DFT results

formula & symmetry & case & functional & remark & substitution energy [eV] \\
\hline
ZrGeO$_{4}$ & #125 & In$_{\mathrm{Ge}}$, site fraction 1/4 & DFT-PBEsol & - & 2.7 \\
Sr$_{2}$TiRuO$_{6}$ & #123 & Ba$_{\mathrm{Sr}}$, site fraction 1/8 & DFT-PBE & - & 0.4 \\
ordered Si$_{0.5}$Ge$_{0.5}$ & #8 & S$_{\mathrm{Ge}}$ (site 5 of 5), site fraction 1/15 & DFT-PBEsol & - & 1.2 \\
Hg3SeTe2 & I-4m2 & I substituting for Se, 1 in 5 & PET-OMat-S (machine-learned potential) & - & -0.4 \\
4H-SiC & P63mc & P substituting for Si (site 1 of 2), under +1% of biaxial strain in the (0001) plane, 1 in 16 & DFT-PBEsol & - & 1.9 \\
Sc$_{5}$InN$_{6}$ & #65 & O$_{\mathrm{N}}$ (site 1 of 4), site fraction 1/12 & DFT-PBE & - & -2.8 \\
Ba$_{3}$Si$_{4}$ & #136 & La$_{\mathrm{Ba}}$ (site 2 of 3), site fraction 1/12 & PBEsol+D3(BJ) & doubtful: it includes the strain energy of another functional's geometry & -0.5 \\
CuBrI & P-4m2 & Te substituting for Br, 1 in 8 & PBE+D3(BJ) & - & 1.1 \\
WSeTe & P-6m2 & P substituting for Se, 1 in 8 & DFT-PBE & doubtful: it includes the strain energy of another functional's geometry & 0.9 \\
AgAuY$_{2}$O$_{4}$ & #187 & Sn$_{\mathrm{Y}}$, site fraction 1/8 & PET-MAD-S 1.6 (machine-learned potential) & - & 6.1 \\
A-La$_{2}$O$_{3}$ & - & Sr$_{\mathrm{La}}$, site fraction 1/12 & DFT-PBEsol & - & 3.7 \\
ordered In$_{0.5}$Ga$_{0.5}$S$_{0.25}$Se$_{0.75}$ & #156 & Br$_{\mathrm{S}}$, site fraction 1/4 & DFT-r2SCAN & doubtful: it includes the strain energy of another functional's geometry & 0.9 \\
TiSnS$_{2}$Se$_{2}$ & #10 & Al$_{\mathrm{Sn}}$, site fraction 1/4 & PBE+D3(BJ) & - & -1.1 \\
Mg$_{4}$AsCl$_{5}$ & #157 & Br$_{\mathrm{Cl}}$ (site 2 of 2), site fraction 1/15 & DFT-PBE & doubtful: it includes the strain energy of another functional's geometry & 0.5 \\
C15 ScAl$_{2}$ & - & Zr$_{\mathrm{Sc}}$, site fraction 1/8 & DFT-PBE & doubtful: it includes the strain energy of another functional's geometry & -0.2 \\
WMo$_{2}$Si$_{6}$ & #21 & Ga$_{\mathrm{Si}}$ (next to 4 Mo, 5 Si and 1 W), site fraction 1/24 & DFT-PBE & doubtful: it includes the strain energy of another functional's geometry & 0.2 \\
Ge$_{7}$C & #156 & In$_{\mathrm{Ge}}$ (site 5 of 7), site fraction 1/28 & SevenNet-0 (machine-learned potential) & - & 0.6 \\
PtSeTe & #156 & Rh$_{\mathrm{Pt}}$, site fraction 1/9 & PBE+D3(BJ) & - & -0.3 \\
TaW$_{3}$Se$_{4}$Te$_{4}$ & #156 & Br$_{\mathrm{Te}}$ (site 2 of 4), site fraction 1/12 & DFT-r2SCAN & doubtful: it includes the strain energy of another functional's geometry & 0.8 \\
CoCl$_{2}$ & #122 & In$_{\mathrm{Co}}$, site fraction 1/10 & DFT-PBE & - & -0.5 \\
ordered Sn$_{0.5}$Ge$_{0.5}$Si$_{2}$N$_{4}$ & #6 & C$_{\mathrm{N}}$ (site 3 of 8), site fraction 1/16 & DFT-PBE & doubtful & 3.2 \\
SnZrGe$_{2}$Si$_{2}$N$_{8}$ & #6 & Sb$_{\mathrm{Ge}}$ (site 1 of 2), site fraction 1/6 & DFT (LDA) & doubtful: it includes the strain energy of another functional's geometry & 3.0 \\
Ge$_{3}$N$_{4}$ & #220 & S$_{\mathrm{N}}$, site fraction 1/16 & PBE+D3(BJ) & doubtful: it includes the strain energy of another functional's geometry & 2.3 \\
SrPd$_{2}$Ge$_{2}$ & #139 & Ga$_{\mathrm{Ge}}$, site fraction 1/10 & DFT-r2SCAN & - & -0.1 \\
chalcopyrite CdSnSb$_{2}$ & - & Au$_{\mathrm{Cd}}$, (001)-oriented, in-plane biaxial strain of +0.75%, 1 of 8 sites doped & PBE+D3(BJ) & doubtful: it includes the strain energy of another functional's geometry & 0.3 \\
BiSbTe$_{3}$ & - & I$_{\mathrm{Te}}$ (next to 2 Bi and 1 Sb) in a sheet, site fraction 1/12 & DFT-PBEsol & - & 0.0 \\
AlVC$_{2}$ & #156 & W$_{\mathrm{V}}$ (5-fold site), 1 in every 8, with +2% equibiaxial strain parallel to (0001) in the ordered crystal's frame & DFT-PBE & doubtful: it includes the strain energy of another functional's geometry & 0.3 \\
HfSSe & #156 & Bi$_{\mathrm{S}}$, (0001)-oriented, in-plane biaxial strain of +1.5%, 1 of 9 sites doped & DFT-PBE & doubtful: it includes the strain energy of another functional's geometry & 3.5 \\
WMo & C2/m & V substituting for W (next to 4 Mo and 4 W), 1 in 12 & SevenNet-l3i5 (machine-learned potential) & - & -0.2 \\
beta-Si$_{3}$N$_{4}$ & #176 & Ga$_{\mathrm{Si}}$, site fraction 1/12 & RPBE & doubtful: it includes the strain energy of another functional's geometry & 3.5 \\
Fe3Ni20B6 & Fm-3m & Zn substituting for Ni (3-fold site), 1 in 20 & DFT-PBE & - & 0.7 \\
ScAl & #166 & Zn$_{\mathrm{Al}}$, (111)-oriented, in-plane biaxial strain of +4.5%, 1 of 16 sites doped & DFT-PBEsol & - & 0.1 \\